First-principles data

Compound & Case & Method & Remark & Result \\
\hline
low-density amorphous InGaZnO$_{4}$ (5.24 g/cm³) & O atom (bonded to 1 In, 1 Ga and 1 Zn; to 1 In, 1 Ga and 2 Zn without the defect; 2.16 Å from the defect) at an O vacancy (charge 0; the missing O was bonded to 2 In and 1 Ga; nearest metals In at 1.7 Å, In at 1.8 Å, Ga at 2.2 Å, Ga at 2.9 Å and In at 3.4 Å) & HSE06 on r²SCAN geometries & such values missed their lab check; a learned potential made the glass; the sign means little, as η is near 1 & quadrupole coupling C_Q of ¹⁷O -3.35 MHz \\
C$_{2}$H$_{6}$ on amorphous SiO$_{2}$ with 4.1 OH/nm² & 0.69 intact molecules per nm² & r²SCAN+rVV10 & one small patch, and a learned potential made the glass; the surface is metastable, as it has a lower form & deformation energy of the surface 0.00 eV; deformation energy of the adsorbate 0.00 eV; interaction energy of the deformed adsorbate and surface -0.36 eV; nonlocal dispersion term of the adsorption energy -0.19 eV \\